Calculated properties

Calculations on the WO(CH3)F3/W(110) adsorption system with rev-vdW-DF2 (remark: some starts fell apart, so it may be short-lived) yield a shortest W-W bond length at the adsorbate/surface interface of 2.60 Å, a smallest bond length between C of the adsorbate and W of the surface of 2.52 Å, a smallest bond length between H of the adsorbate and W of the surface of 2.05 Å, a smallest bond length between F of the adsorbate and W of the surface of 2.15 Å, a smallest bond length between O of the adsorbate and W of the surface of 2.07 Å and a W–C bond length in the adsorbate of 2.17 Å.